Within LDA, a sheet of CuAsSe2 in Pnma (1 layer) is found to have a conduction band minimum below the vacuum level of 4.62 eV.
Within r²SCAN, BaTe in Pm-3m is found to have an a of 4.243 Å.
Within r²SCAN, As incorporated on the S sublattice (As_S) in a sheet of TaSSe (1 in 12) (remark: doubtful) is found to have a substitution energy E_sub of 1.93 eV.
Within r²SCAN+D3(BJ), GaGeS in C2/m, monoclinic is found to have a V/N of 22.2 Å3/atom.
Within r²SCAN, neutral Mo on the Si site (Mo_Si) (next to 6 Co, 1 Mo and 6 Si) in MoCo3Si4 in R3, rhombohedral (32-atom cell, from the pure elements) is found to have an E_form of 1.70 eV.
Pb incorporated on the Al sublattice (Pb_Al) (4-fold site) in Al4TiO8 in C2/m, monoclinic (1 in 12) was studied in GW (G0W0@r²SCAN), where its computed energy gap between occupied and unoccupied states equals 1.888 eV.
Within HISS, an Y4PdAg2Ga(10-10) slab in R-3m, rhombohedral (7.2 Å film) is found to have an electronic DOS in a window of about ±0.2 eV centered on the Fermi energy of 0.499 states/eV per atom.
Within PBEsol+DMFT, orthorhombic MnCoGe is found to have a largest paramagnetic-state d-shell local moment at long times of 3.256 μB and an instantaneous d-shell moment (maximum over sites) of 3.468 μB.
a GeSiC(100) slab in I-4m2, tetragonal (8.3 Å film) was studied in PBEsol, where its electronic DOS in a window of about ±0.2 eV centered on the Fermi energy equals 0.220 states/eV per atom.
Within HSE06, Ga substituting for In in In in I4/mmm (1 in 32) is found to have a substitution energy E_sub of 0.17 eV.
a MgCu5(10-10) slab in R32, rhombohedral (7.8 Å film) was studied in r²SCAN+rVV10, where its surface energy equals 1.76 J/m2.
YSc2In2N5 in R3m, rhombohedral was studied in PBEsol, where its formation energy per atom equals -1.13 eV/atom.